Computed values

O-covered Mo(110) (0.50 ML, threefold sites, 2×1), surface O atom (bonded to 3 Mo, and to Si of the adsorbate; 0.3 Å above the adsorbate-free surface's top heavy atom) beside reacted SiH4 (split into SiH3 (on O) and H (on Mo)), 0.89 nm⁻² coverage
functional: r²SCAN+rVV10
remark: other products may be lower
shortest bond length O-Mo: 2.13 Å
longest bond length O-Mo: 2.22 Å
bond length O-Si (to the adsorbate): 1.68 Å